Computed values

hydroxylated monoclinic HfO2(-111) surface (2.3 terminal OH/nm², 2.3 bridging OH/nm²), C atom (bonded to 3 H and S) of intact adsorbed MeSO3H, surface concentration Γ = 0.76 nm⁻² by HSE06 ΔSCF on r2SCAN+rVV10 geometries (remark: not checked against measurements; at best metastable, as a reacted form is lower) → C 1s CLS (ref.: C bonded to 3 H and S in MeSO3H gas) 0.12 eV
N dangling bond (backed by three Ga) near the interface of Al2O3 on GaN(0001), defect 1.3 Å deep in GaN from Al2O3/GaN interface 2, (000-1) N face, E_F − E_V = 0 in GaN, vs. molecular H2 by HSE06 (remark: one site in one model; not checked against measurements) → E_form(q = 0) with respect to the H-passivated site 2.55 eV, E_form(q = -1) with respect to the H-passivated site 3.90 eV
amorphous 2:1:1 indium-gallium-zinc oxide, O atom (bonded to 2 In and 2 Zn; 3.93 Å from the defect) at an O vacancy holding one H (charge -1; as H on metal; the missing O was bonded to 2 In and 1 Ga; nearest metals In at 1.9 Å, Ga at 2.1 Å, In at 2.3 Å, Zn at 2.7 Å and Zn at 3.2 Å) by r²SCAN (remark: not checked against measurements; a learned potential made the glass; it may ionize in a larger cell; metals trap two of the electrons, and in HSE06 such forms are almost never as stable as charge +1; without the cell's charged background, about 0.2 eV higher per unit of positive charge; with the core hole its sign may differ) → O 1s binding energy shift in the initial-state approximation, relative to the O mean in the pristine film -0.40 eV, initial-state contribution to the O 1s binding energy shift, referenced to the same atom with no defect present 0.04 eV
single adsorbed gold atom on bare (0001)-oriented theta-TaN terminated by its tantalum plane, without surface reaction by r2SCAN+rVV10 (remark: this method missed its lab check; the program warned about an electronic state; the slab's magnetism may be an artefact) → adatom adsorption energy vs. free atom, sign chosen so that positive means bound 4.72 eV
the gas-phase dissociative electron attachment e⁻ + CF3CH2CHF2 → CF3CH2⁻ + CHF2, parent molecule: 1,1,1,3,3-pentafluoropropane by CCSD(T)//ωB97X-D3(BJ) (remark: not checked against measurements) → thermodynamic threshold energy at 0 K 2.65 eV
elementary step cyclo[CCH(O)CHCHCHCH]* + O* -> cyclo[CCH(O)CCHCHCH]* + OH* on the Mo(111) surface by RPBE//rev-vdW-DF2 → activation energy E_a (reference: reactants adsorbed separately) 1.40 eV
pair of neutral Fe and I atoms in vacuum, unrestricted formalism, lowest electronic state obtained by scalar-relativistic r2SCAN → expectation value of the total spin-squared operator S² at r = 2.2 Å 3.84
Mo(110) (clean) vs. a-SiO2 (4.1 OH nm⁻²), initial uptake of bis(cyclopentadienyl)dihydridomolybdenum with no inhibitor, at 10 Pa precursor by transition-state theory on rev-vdW-DF2//r2SCAN+rVV10 (no better than guessing on published processes) (remark: this method missed its lab check on sticking probabilities; first steps on ideal surfaces, not a film's selectivity; one patch of a glass that a learned potential made; the slab has a lower form; this approach missed its lab check on selectivity; uptake on Mo(110) may be too high; uptake on SiO2 may be too high) → log10 uptake rate on Mo(110) minus log10 uptake rate on SiO2 at 350 °C 6.5
Pca2_1 Hf0.5Zr0.5O2 (001) slab in vacuum (4 cation layers), polar along c, Hf and Zr ordered in alternate layers, positive face with 2 adsorbed H2O minus 1 H⁺, negative face with 2 adsorbed H2O plus 1 H⁺, all per 26 Å² by r2SCAN on r2SCAN+rVV10 geometries (remark: not checked against measurements; rough, as the bare film leaves this phase) → cumulative H2O adsorption energy per cell on the initially bare film (negative if energetically favoured) -5.746 eV
one Cr atom on free-standing monolayer 1H-WS2 with a vacancy of one W and all its six S neighbours, where it lands by r2SCAN+rVV10 (remark: this method missed its lab check) → out-of-plane distance from the center plane of the sheet 0.00 Å
CHCHCH(ads) → C2H2(ads) + CH(ads) on TaSi2(10-12) with Si termination by RPBE//rev-vdW-DF2 (remark: not checked against measurements) → reaction energy relative to isolated adsorbed species, without coadsorbate interactions 0.34 eV
Si, substitutional silver, charge +1, defect conc. 1E20 cm-3, w/o free-carrier scattering by PBEsol (partly with r2SCAN force constants) + T-matrix and Boltzmann transport (remark: the same calculation in r2SCAN missed its lab check on dopants that give free carriers; may not be converged in the phonon mesh; rough, as its electronic state depends on the k-points; the force constants are rough; sensitive to a small gap between the defect's levels) → phonon thermal conductivity at 200 K 45.9 W/m-K, phonon thermal conductivity at 400 K 29.8 W/m-K, phonon thermal conductivity at 600 K 22.7 W/m-K